{"formula": "cubic K2Pt(111) on orthorhombic MoO3(100)", "xc": "r2SCAN+rVV10 with HSE06 band edges", "valence-band edge of K2Pt above that of MoO3 [eV]": 2.27, "conduction-band edge of K2Pt above that of MoO3 [eV]": 0.90}
{"formula": "interface between CuPd(110) and WO3(−101)", "xc": "r2SCAN+rVV10", "remark": "this method failed a lab check: a work of adhesion's change between two substrates", "interfacial work of separation [J/m^2]": 0.66, "adhesion work (no more than twice the surface energy of the metal) [J/m^2]": 0.66, "contact angle (CA) [°]": 131}
{"formula": "rhombohedral RbNdS2(10-14) on tetragonal Cu2ZnSiTe4(110)", "xc": "r2SCAN+rVV10 with HSE06 band edges", "remark": "4f levels left out", "valence-band edge of RbNdS2 above that of Cu2ZnSiTe4 [eV]": -1.20, "conduction-band edge of RbNdS2 above that of Cu2ZnSiTe4 [eV]": 1.00}
{"formula": "Eu/4H-SiC(000-1) metal-semiconductor junction", "xc": "r2SCAN with HSE06 band edges", "remark": "this method failed its lab check", "Schottky barrier to the conduction band [eV]": 2.40, "Schottky barrier to the valence band [eV]": 0.73}
{"formula": "rhombohedral KErS2(0001)/orthorhombic Ag3AsS4(010) stack", "xc": "r2SCAN+rVV10", "interfacial work of separation [J/m^2]": 0.38, "shortest distance across the interface [Å]": 3.30, "interfacial dipole [eV]": -3.24}
{"formula": "Ru2Si/BeTe(110) metal-semiconductor junction", "xc": "r2SCAN with HSE06 band edges", "remark": "this method failed a lab check: a barrier's change between two contacts on one III–V crystal; this method failed a lab check: a barrier's change between two nitrides or other such compounds on Si or Ge", "Schottky barrier to the conduction band [eV]": 1.31, "Schottky barrier to the valence band [eV]": 1.10}
{"formula": "Fm-3m LaBi(100) on R-3m KLaTe2(10-14)", "xc": "r2SCAN+rVV10", "remark": "this method failed a lab check: work of separation", "interfacial work of separation [J/m^2]": 0.97}
{"formula": "NiB/CdTe(110) metal-semiconductor junction", "xc": "r2SCAN with HSE06 band edges", "remark": "this method failed its lab check", "Schottky barrier to the conduction band [eV]": 0.10, "Schottky barrier to the valence band [eV]": 1.15}
{"formula": "TiPdGe/Ga2AsP(001) metal-semiconductor junction", "xc": "DFT-r2SCAN", "interface energy [J/m^2]": 0.55}
{"formula": "tetragonal CuBSe2(110) on orthorhombic Ba3P4(010)", "xc": "r2SCAN+rVV10 with HSE06 band edges", "valence-band edge of CuBSe2 above that of Ba3P4 [eV]": -0.74, "conduction-band edge of CuBSe2 above that of Ba3P4 [eV]": 0.53}
{"formula": "monoclinic BiO2(11-1)/orthorhombic ScAlN2(100) [wurtzite (11-20)] stack", "xc": "r2SCAN+rVV10", "interfacial work of separation [J/m^2]": 1.73, "shortest distance across the interface [Å]": 1.78, "interfacial dipole [eV]": -0.71}
{"formula": "cubic ZnSe(100) on tetragonal ZnSnP2(100), fit 2", "xc": "r2SCAN+rVV10 with HSE06 band edges", "remark": "not checked against measurements", "valence-band edge of ZnSe above that of ZnSnP2 [eV]": -0.22, "conduction-band edge of ZnSe above that of ZnSnP2 [eV]": 0.41}
{"formula": "WC-type MoP(10-10)/tetragonal ZrO2(001) stack", "xc": "r2SCAN+rVV10", "shortest distance across the interface [Å]": 1.65, "interfacial dipole [eV]": 0.77}
{"formula": "1L-PtS2/1L-HfS2", "xc": "r2SCAN+rVV10", "E_bind [meV Å⁻²]": 14.45, "d_interlayer [Å]": 3.299, "interfacial dipole [eV]": -0.014}
{"formula": "Pm-3m HoTl(110) on Pnma BiF3(010)", "xc": "r2SCAN+rVV10 with HSE06 band edges", "remark": "this method failed a lab check: a barrier's change between two metals on one substrate; 4f levels left out", "Schottky barrier to the valence band [eV]": 5.37}
{"formula": "ferroelectric orthorhombic ZrO2(110)/fcc Pd(111) stack", "xc": "r2SCAN+rVV10", "remark": "an idealized interface; this method failed its lab check", "high-frequency (clamped-ion) inverse interface capacitance [m²/F]": -0.2, "EOT increase with ions held fixed [Å]": -0.1}